compound  symmetry  system  method  remark  result
baddeleyite (O<sub>2</sub>Zr)  -  Rh atom occupying a Zr lattice site, charge -2, spin 1/2, about C1 symmetry, nucleus: O with 3 Zr at 2.08 to 2.16 Å, 2.56 Å from the atom with the most spin  DD-PBE0 on HSE06 geometries  this charge is never the stable one  ¹⁷O hyperfine coupling (A<sub>xx</sub> + A<sub>yy</sub> + A<sub>zz</sub>)/3 -36.2 MHz; uniaxial hyperfine constant b of the oxygen-17 nucleus (A∥ = a + 2b) -4.52 MHz; C<sub>Q</sub>(¹⁷O) -0.66 MHz; spin density integrated over the atom's Voronoi cell 0.037 electrons
amorphous ternary oxide containing gallium and zinc in a mole ratio of 2 to 1  -  Ga atom (with a share of the trapped electrons; neighbours O at 1.85, 1.90 and 1.94 Å; H at 1.94 Å; nearest metal Ga at 2.45 Å; 1.68 Å from the defect) at an O vacancy holding one H (charge -1; as H on metal; the missing O was bonded to 3 Ga; nearest metals Ga at 1.7 Å, Ga at 1.8 Å, Ga at 2.2 Å, Zn at 2.9 Å and Ga at 3.1 Å)  LAK ΔSCF on r2SCAN geometries  not checked against measurements; a learned potential made the glass; metals trap two of the electrons; without the cell's charged background, about 0.2 eV higher per unit of positive charge  Ga 2p XPS binding energy shift vs. the mean over Ga atoms in the defect-free film -0.42 eV
a single B adatom on Rh(110)  -  -  RPBE  not checked against measurements  adatom adsorption energy E<sub>ads</sub> (gas-phase atom as zero, negative if bound) -6.576 eV
w-AlN  -  C–Ge defect pair (C<sub>N</sub>–Ge<sub>Al</sub>), charge +1, spin 1/2, about Cs symmetry, nucleus: Al with 3 N at 1.87 to 1.91 Å and 1 C at 1.97 Å, 1.97 Å from the atom with the most spin, mean of 2 alike  DFT-HSE06  the isotropic part lacks core polarization  smallest-magnitude principal component of A(²⁷Al) -9.58 MHz; principal ²⁷Al hyperfine coupling of second-largest magnitude -20.3 MHz; largest-magnitude principal value of the ²⁷Al hyperfine tensor -21.3 MHz
ordered Hf<sub>0.5</sub>Zr<sub>0.5</sub>O<sub>2</sub>  No. 7  Mg–H defect pair (Mg<sub>Hf</sub>–H<sub>i</sub>), polar orthorhombic phase, Hf and Zr in alternate (001) planes, charge 0, spin 1/2, about C1 symmetry, nucleus: Hf with 7 O at 2.02 to 2.27 Å, 2.27 Å from the atom with the most spin  PBEsol on HSE06 geometries  this charge is never the stable one; the isotropic part lacks core polarization  isotropic component of the ¹⁷⁷Hf hyperfine tensor -12.6 MHz; ¹⁷⁷Hf dipolar HFC A<sub>dip</sub> (A∥ = A<sub>iso</sub> + 2A_dip) -0.31 MHz
ZnInGaO4  R3m  Al on In's site, ordered model, neutral, 1e20 defects/cm³  PBEsol (partly with r2SCAN force constants) + T-matrix and Boltzmann transport  the same calculation in r2SCAN missed its lab check; the real, disordered material conducts heat much less well  average phonon-defect scattering rate at 1 THz due to force-constant changes only 0.071 ns⁻¹; average phonon-defect scattering rate at 1.5 THz due to force-constant changes only 0.37 ns⁻¹
gaseous CrO(OH)  -  name: hydroxooxochromium  binary-encounter-Bethe (BEB) theory on G0W0 levels//ωB97X-D3(BJ)  not checked against measurements  total ionization cross section at an incident electron energy of 70 eV 7.29 Å²; total ionization cross section at an incident electron energy of 100 eV 7.50 Å²; total ionization cross section at an incident electron energy of 200 eV 6.58 Å²; total ionization cross section at an incident electron energy of 500 eV 4.22 Å²; total ionization cross section at an incident electron energy of 1000 eV 2.66 Å²
Cl-covered Ge(001)-2×1  -  neutral N atom on Ge's site, cell cross-section 1.28 nm² parallel to the surface  r2SCAN+rVV10  -  avg. N-host bond length (top atomic layer) 2.12 Å; mean nitrogen–host bond length in the third atomic layer under a dimer row 2.09 Å; average N–host bond length, fourth atomic layer, beneath a dimer row 2.09 Å; average bond length between a N atom in the sixth atomic layer and its host neighbors 2.12 Å; mean N–host bond length in the ninth atomic layer 2.13 Å; mean N–host bond distance, layer 1, with the site's Cl absent 1.92 Å